Computed values

At the DFT-PBEsol level, Nb1 O5 Ta1 [Pmc2_1] shows an electron effective mass m* of 0.72 mₑ.